At the r²SCAN+SOC level, Nb6Mo5Ge (Immm) shows a DOS within ~0.4 eV of EF of 0.586 states/eV per atom. According to r²SCAN, a neutral Hf-on-Zr antisite (site 2 of 2) in ScHfZr6 (P-6m2) (24-atom cell, from the pure elements) has a formation energy E_f of 0.03 eV.